When Ni3O4 in C2/m is calculated with r2SCAN+U, the magnetic moment is 0.00 μB per atom.
We ran G0W0@r2SCAN, before the exciton on okayamalite (Ca2SiB2O7) and found that its calculated band gap by G0W0, before the exciton is 9.07 eV.